{"compound": "La", "space_group": "C2/m", "method": "r2SCAN+rVV10", "remark": "the magnetic order is undecided", "net magnetization [μB/atom]": 0.0}
{"compound": "In2SbTe", "space_group": "R3m", "method": "r2SCAN+rVV10", "elastic shear modulus [GPa]": 17, "modulus of elasticity in tension [GPa]": 43}